Calculated properties

Compound; Space group; System; Theory; Remark; Result
Pd5Sn; Cmmm; -; SevenNet-0 (machine-learned potential); without LO-TO splitting; highest phonon wavenumber at q = 0 (without LO–TO splitting) 164 cm-1
NaAuCo2O4; C2/m; -; DFT-r2SCAN; doubtful: the cell and its end members may not have kept one structure; mixing energy relative to AuCoO2 and NaCoO2 in the P63/mmc structure 95.15 meV/atom
RuCoCu2Al6; P3m1; neutral v(Al) defect (site 4 of 6), 40-site supercell; DFT-HSE06; -; electronic DOS in a window of about ±0.4 eV centered on the Fermi energy 0.299 states/eV per atom
Sc5Ag4Zn; P4/mmm; (101) surface, 13.2 Å film; DFT-HSE06; doubtful: it includes the strain energy of another functional's geometry; surface energy γ 1.46 J/m²
Zn2PAt; I-42d; (110) surface, 6.3 Å film; HSE12; -; calculated minimum vertical band gap 3.230 eV
W2ReMoSn2; Cmcm; -; DFT-PBEsol; -; incompressibility 169 GPa
NiCu2Al (100) surface; I-4m2; t_film = 9.1 Å; DFT-HSE06; -; calculated electronic band gap 0.00 eV
LaYAuZn; P4mm; -; PET-MAD-S 1.6 (machine-learned potential); -; volume 24.6 A^3/atom
CdZn2S2Te; P3m1; neutral v(Te) defect, 24-site supercell; DFT-PBEsol; -; "calculated largest gap near EF 0.735 eV; calculated HOMO-LUMO energy gap ΔEHL 0.735 eV"
Cs2Po5; C2/m; (001) surface, 5.3 Å film; DFT-HSE06; -; E_vac − E_VBM 3.59 eV
Pd7CuP2; Fmmm; Au(Pd) defect (12-fold site), 1 in every 21 substituted; DFT-PBEsol; doubtful: it relaxed to a cell whose proportions differ from the given one's by over 8%; electronic DOS in a window of about ±0.4 eV centered on the Fermi energy 0.458 states/eV per atom
CaNi2O5; Cmcm; Cu substituting for Ni, 25% Cu; DFT-r2SCAN; not the ground state; "electronic DOS in a window of about ±0.4 eV centered on the Fermi energy 0.287 states/eV per atom; electron spin polarization in an energy window around EF -6.04 %; max. atomic spin moment ms 1.236 μ_B"